DFT results

Al7BN8 (space group Cm), Fe substitutional on Al (FeAl), atomically ordered alloy, substitution at the 4b Wyckoff site, 4 neighbouring N atoms, average site–N distance 1.90 Å by HSE06 hybrid DFT (remark: a further charge may be stable; this method missed its lab check) -> q_max (stable charge states) 2 e